DFT results

Q: What does r2SCAN give for ScTiMo2C3 in Cm?
A: The electron occupation of the 3d subshell per scandium atom is 1.9, the E_F-referenced center of mass of the occupied Sc 3d partial DOS is -2.98 eV, the electron occupation of the 3d subshell per titanium atom is 2.8, the E_F-referenced center of mass of the occupied Ti 3d partial DOS is -2.72 eV, the electron occupation of the 4d subshell per molybdenum atom is 5.0 and the E_F-referenced center of mass of the occupied Mo 4d partial DOS is -3.51 eV.

Q: What does r2SCAN give for NiAs-type RhBi?
A: The electron occupation of the 4d subshell per rhodium atom is 8.5, the E_F-referenced center of mass of the occupied Rh 4d partial DOS is -2.44 eV, the electron occupation of the 6s subshell per bismuth atom is 1.7, the E_F-referenced center of mass of the occupied Bi 6s partial DOS is -11.50 eV, the electron occupation of the 6p subshell per bismuth atom is 3.1 and the E_F-referenced center of mass of the occupied Bi 6p partial DOS is -3.68 eV.

Q: What does r2SCAN+rVV10 give for triclinic C7H9AuN4S2 in P-1?
A: The electron occupation of the 1s subshell per hydrogen atom is 0.6, the occupied H 1s band center relative to the valence band maximum is -6.95 eV, the electron occupation of the 3p subshell per sulfur atom is 4.3 and the occupied S 3p band center relative to the valence band maximum is -3.74 eV.

Q: What does r2SCAN give for monoclinic Ca2BiPtO6 (calcium bismuth platinum oxide) in P2_1/c?
A: The electron occupation of the 2p subshell per oxygen atom is 5.1 and the E_F-referenced center of mass of the occupied O 2p partial DOS is -3.37 eV.

Q: What does r2SCAN give for orthorhombic Cs4Au3As (cesium gold arsenide) in Pmm2?
A: The electron occupation of the 5p subshell per cesium atom is 6.0, the E_F-referenced center of mass of the occupied Cs 5p partial DOS is -10.01 eV, the electron occupation of the 5d subshell per gold atom is 9.9, the E_F-referenced center of mass of the occupied Au 5d partial DOS is -3.74 eV, the electron occupation of the 4s subshell per arsenic atom is 1.8 and the E_F-referenced center of mass of the occupied As 4s partial DOS is -10.19 eV.

Q: What does r2SCAN give for Nd3CoGaS7 in P63?
A: The electron occupation of the 5d subshell per neodymium atom is 1.8, the electron occupation of the 3d subshell per cobalt atom is 7.4, the occupied Co 3d band center relative to the valence band maximum is -2.42 eV, the electron occupation of the 4s subshell per gallium atom is 0.9, the occupied Ga 4s band center relative to the valence band maximum is -7.89 eV and the electron occupation of the 4p subshell per gallium atom is 1.7.

Q: What does r2SCAN give for orthorhombic Ba2TaMoN5 (barium tantalum molybdenum nitride) in Cmc2_1?
A: The electron occupation of the 5p subshell per barium atom is 5.9, the occupied Ba 5p band center relative to the valence band maximum is -11.68 eV, the electron occupation of the 5d subshell per tantalum atom is 2.9, the occupied Ta 5d band center relative to the valence band maximum is -2.73 eV, the electron occupation of the 4d subshell per molybdenum atom is 3.9 and the occupied Mo 4d band center relative to the valence band maximum is -4.03 eV.

Q: What does r2SCAN give for monoclinic NaLaTe2O6 in C2/c?
A: The electron occupation of the 5p subshell per tellurium atom is 1.9, the occupied Te 5p band center relative to the valence band maximum is -4.65 eV, the electron occupation of the 2p subshell per oxygen atom is 5.0 and the occupied O 2p band center relative to the valence band maximum is -3.00 eV.

Task: estimate the r2SCAN+U result for PbMgMn2F8 in Cmmm.
Answer: electron occupation of the 2p subshell per fluorine atom 5.7 and occupied F 2p band center relative to the valence band maximum -4.06 eV

Task: estimate the r2SCAN result for triclinic intermetallic Ti4Ta2Mo in P-1.
Answer: electron occupation of the 3d subshell per titanium atom 2.9, E_F-referenced center of mass of the occupied Ti 3d partial DOS -1.28 eV, electron occupation of the 5d subshell per tantalum atom 4.1, E_F-referenced center of mass of the occupied Ta 5d partial DOS -1.79 eV, electron occupation of the 4d subshell per molybdenum atom 5.5 and E_F-referenced center of mass of the occupied Mo 4d partial DOS -2.01 eV

Task: estimate the r2SCAN result for La3Cu3Si in C2/m.
Answer: electron occupation of the 5d subshell per lanthanum atom 2.3, E_F-referenced center of mass of the occupied La 5d partial DOS -1.84 eV, electron occupation of the 4f subshell per lanthanum atom 0.2, E_F-referenced center of mass of the occupied La 4f partial DOS -1.56 eV, electron occupation of the 3d subshell per copper atom 9.7 and E_F-referenced center of mass of the occupied Cu 3d partial DOS -3.24 eV

Q: What does r2SCAN give for orthorhombic Pd4BiAs3 (palladium bismuth arsenide) in Imm2?
A: The electron occupation of the 4d subshell per palladium atom is 9.2, the E_F-referenced center of mass of the occupied Pd 4d partial DOS is -3.66 eV, the electron occupation of the 6s subshell per bismuth atom is 1.9, the E_F-referenced center of mass of the occupied Bi 6s partial DOS is -10.96 eV, the electron occupation of the 6p subshell per bismuth atom is 2.9 and the E_F-referenced center of mass of the occupied Bi 6p partial DOS is -3.48 eV.

Q: What does r2SCAN+rVV10 give for monoclinic Eu2GeSe4 in P2_1/m?
A: The electron occupation of the 4p subshell per selenium atom is 4.5 and the occupied Se 4p band center relative to the valence band maximum is -3.67 eV.

Task: estimate the r2SCAN+U result for monoclinic K2Cu3Zn(PO4)3F in P2_1/m.
Answer: electron occupation of the 3p subshell per potassium atom 6.0, occupied K 3p band center relative to the valence band maximum -11.04 eV, electron occupation of the 3d subshell per copper atom 9.2, occupied Cu 3d band center relative to the valence band maximum -3.17 eV, electron occupation of the 3d subshell per zinc atom 9.9 and occupied Zn 3d band center relative to the valence band maximum -3.91 eV

Q: What does r2SCAN give for LaMgCu2Ge2 in P-3m1?
A: The electron occupation of the 5d subshell per lanthanum atom is 2.3, the E_F-referenced center of mass of the occupied La 5d partial DOS is -2.27 eV, the electron occupation of the 4f subshell per lanthanum atom is 0.2, the E_F-referenced center of mass of the occupied La 4f partial DOS is -1.54 eV, the electron occupation of the 3d subshell per copper atom is 9.7 and the E_F-referenced center of mass of the occupied Cu 3d partial DOS is -3.30 eV.

Q: What does r2SCAN give for tetragonal intermetallic MgCoSn4 in P4/mmm?
A: The electron occupation of the 3d subshell per cobalt atom is 8.1, the E_F-referenced center of mass of the occupied Co 3d partial DOS is -1.48 eV, the electron occupation of the 5s subshell per tin atom is 1.5, the E_F-referenced center of mass of the occupied Sn 5s partial DOS is -7.24 eV, the electron occupation of the 5p subshell per tin atom is 2.8 and the E_F-referenced center of mass of the occupied Sn 5p partial DOS is -3.25 eV.

Task: estimate the r2SCAN result for tetragonal intermetallic LaZr3 in P4/mmm.
Answer: electron occupation of the 5d subshell per lanthanum atom 2.6, E_F-referenced center of mass of the occupied La 5d partial DOS -1.26 eV, electron occupation of the 4f subshell per lanthanum atom 0.2, E_F-referenced center of mass of the occupied La 4f partial DOS -0.68 eV, electron occupation of the 4d subshell per zirconium atom 3.0 and E_F-referenced center of mass of the occupied Zr 4d partial DOS -1.32 eV

Task: estimate the r2SCAN+U result for rhombohedral CaMnIn4O8 (calcium manganese indium oxide) in R3m.
Answer: electron occupation of the 3d subshell per manganese atom 5.2, E_F-referenced center of mass of the occupied Mn 3d partial DOS -2.49 eV, electron occupation of the 5s subshell per indium atom 0.6, E_F-referenced center of mass of the occupied In 5s partial DOS -6.20 eV, electron occupation of the 5p subshell per indium atom 0.7 and E_F-referenced center of mass of the occupied In 5p partial DOS -4.49 eV

Q: What does r2SCAN give for tetragonal Nb2VSi2 (niobium vanadium silicide) in P4/mbm?
A: The electron occupation of the 4d subshell per niobium atom is 4.5, the E_F-referenced center of mass of the occupied Nb 4d partial DOS is -2.83 eV, the electron occupation of the 3d subshell per vanadium atom is 3.9, the E_F-referenced center of mass of the occupied V 3d partial DOS is -1.81 eV, the electron occupation of the 3p subshell per silicon atom is 2.8 and the E_F-referenced center of mass of the occupied Si 3p partial DOS is -4.09 eV.

Q: What does r2SCAN give for Zr2Pt3Zn in P4mm?
A: The electron occupation of the 4d subshell per zirconium atom is 3.1, the E_F-referenced center of mass of the occupied Zr 4d partial DOS is -3.14 eV, the electron occupation of the 5d subshell per platinum atom is 9.0, the E_F-referenced center of mass of the occupied Pt 5d partial DOS is -3.63 eV, the electron occupation of the 3d subshell per zinc atom is 9.9 and the E_F-referenced center of mass of the occupied Zn 3d partial DOS is -7.70 eV.

Q: What does r2SCAN give for YSc3O6 in Ia-3?
A: The electron occupation of the 4d subshell per yttrium atom is 1.2, the occupied Y 4d band center relative to the valence band maximum is -2.46 eV, the electron occupation of the 3d subshell per scandium atom is 1.2, the occupied Sc 3d band center relative to the valence band maximum is -2.28 eV, the electron occupation of the 2p subshell per oxygen atom is 5.0 and the occupied O 2p band center relative to the valence band maximum is -1.80 eV.

Task: estimate the r2SCAN result for trigonal RbLiNbF6 (rubidium lithium niobium fluoride) in P-31c.
Answer: electron occupation of the 4p subshell per rubidium atom 6.0, occupied Rb 4p band center relative to the valence band maximum -11.40 eV, electron occupation of the 4d subshell per niobium atom 2.5, occupied Nb 4d band center relative to the valence band maximum -5.71 eV, electron occupation of the 2p subshell per fluorine atom 5.6 and occupied F 2p band center relative to the valence band maximum -6.53 eV

Task: estimate the r2SCAN result for orthorhombic intermetallic Sc2AuAl in Amm2.
Answer: electron occupation of the 3d subshell per scandium atom 1.8, E_F-referenced center of mass of the occupied Sc 3d partial DOS -1.71 eV, electron occupation of the 5d subshell per gold atom 9.5, E_F-referenced center of mass of the occupied Au 5d partial DOS -5.32 eV, electron occupation of the 3p subshell per aluminum atom 2.8 and E_F-referenced center of mass of the occupied Al 3p partial DOS -2.26 eV

Task: estimate the r2SCAN result for tetragonal intermetallic VFeAl in I4mm.
Answer: electron occupation of the 3d subshell per vanadium atom 4.0, E_F-referenced center of mass of the occupied V 3d partial DOS -1.93 eV, electron occupation of the 3d subshell per iron atom 6.9, E_F-referenced center of mass of the occupied Fe 3d partial DOS -2.37 eV, electron occupation of the 3p subshell per aluminum atom 2.5 and E_F-referenced center of mass of the occupied Al 3p partial DOS -3.61 eV

Q: What does r2SCAN give for Ho2Co3Ga9 in Cmcm?
A: The electron occupation of the 4p subshell per gallium atom is 2.1 and the E_F-referenced center of mass of the occupied Ga 4p partial DOS is -3.76 eV.

Q: What does r2SCAN+rVV10 give for monoclinic Ag2SnTe3 (silver tin telluride) in Cc?
A: The electron occupation of the 4d subshell per silver atom is 9.9, the occupied Ag 4d band center relative to the valence band maximum is -4.13 eV, the electron occupation of the 5s subshell per tin atom is 1.4, the occupied Sn 5s band center relative to the valence band maximum is -8.33 eV, the electron occupation of the 5p subshell per tin atom is 2.2 and the electron occupation of the 5s subshell per tellurium atom is 1.8.

Task: estimate the r2SCAN+U result for orthorhombic Ba4Mn2PtO10 (barium manganese platinum oxide) in Cmce.
Answer: electron occupation of the 5p subshell per barium atom 5.9, occupied Ba 5p band center relative to the valence band maximum -11.02 eV, electron occupation of the 3d subshell per manganese atom 4.8, occupied Mn 3d band center relative to the valence band maximum -3.85 eV, electron occupation of the 5d subshell per platinum atom 7.6 and occupied Pt 5d band center relative to the valence band maximum -3.74 eV

Q: What does r2SCAN+rVV10 give for orthorhombic Cm4O3Br4 in Pmm2?
A: The electron occupation of the 4p subshell per bromine atom is 5.3 and the occupied Br 4p band center relative to the valence band maximum is -5.12 eV.

Task: estimate the r2SCAN result for orthorhombic intermetallic Cu2TiSn in Pmmn.
Answer: electron occupation of the 5p subshell per tin atom 3.4 and E_F-referenced center of mass of the occupied Sn 5p partial DOS -3.56 eV

Task: estimate the r2SCAN result for tetragonal Zr2Pt9Ge (zirconium platinum germanide) in P4/mmm.
Answer: electron occupation of the 4p subshell per germanium atom 2.6 and E_F-referenced center of mass of the occupied Ge 4p partial DOS -5.39 eV

Q: What does r2SCAN+rVV10 give for BaNiGa in C2/m?
A: The electron occupation of the 5p subshell per barium atom is 5.9, the E_F-referenced center of mass of the occupied Ba 5p partial DOS is -13.98 eV, the electron occupation of the 3d subshell per nickel atom is 9.0, the E_F-referenced center of mass of the occupied Ni 3d partial DOS is -1.72 eV, the electron occupation of the 4s subshell per gallium atom is 1.4 and the E_F-referenced center of mass of the occupied Ga 4s partial DOS is -6.27 eV.

Q: What does r2SCAN give for rhombohedral LiSc2TaO6 (lithium scandium tantalum oxide) in R3?
A: The electron occupation of the 3d subshell per scandium atom is 1.2, the occupied Sc 3d band center relative to the valence band maximum is -2.28 eV, the electron occupation of the 5d subshell per tantalum atom is 2.3, the occupied Ta 5d band center relative to the valence band maximum is -3.31 eV, the electron occupation of the 2p subshell per oxygen atom is 5.0 and the occupied O 2p band center relative to the valence band maximum is -1.75 eV.